DFT results

bare Si0.5Ge0.5(100), with buckled dimers (p(2×2)) versus amorphous SiO2 with 4.1 OH per nm², initial uptake of SiHCl3 with no inhibitor, precursor at 10 Pa by transition-state theory on rev-vdW-DF2//r2SCAN+rVV10 (no better than guessing on published processes) (remark: this method missed its lab check on sticking probabilities; first steps on ideal surfaces, not a film's selectivity; one patch of a glass that a learned potential made; the slab has a lower form; this approach missed its lab check on selectivity) -> log10 of the uptake rate on bare SiGe over that on SiO2 (400 °C) 3.5, log10 of the uptake rate on bare SiGe over that on SiO2 (500 °C) 2.7